{"compound": "Hf3N4Zr", "space_group": "Pm-3m, no. 221", "system": "N-site C (next to 6 Hf), site fraction 1/16", "method": "GGA-PBEsol", "density of states within about 0.4 eV of the Fermi energy [states/eV per atom]": 0.293}
{"compound": "AlIn2Y", "space_group": "P4/mmm, no. 123", "method": "optB88-vdW", "density of states within about 0.4 eV of the Fermi energy [states/eV per atom]": 0.419}
{"compound": "Y2AlSi2", "space_group": "C2/m", "system": "neutral Al-on-Y antisite, 35-atom cell", "method": "r²SCAN", "density of states within about 0.4 eV of the Fermi energy [states/eV per atom]": 0.391}
{"compound": "AlBP2", "space_group": "C2/m, no. 12", "system": "P-site Ge (next to 1 Al, 2 B and 1 P), site fraction 1/24", "method": "r2SCAN+rVV10", "density of states within about 0.4 eV of the Fermi energy [states/eV per atom]": 0.073}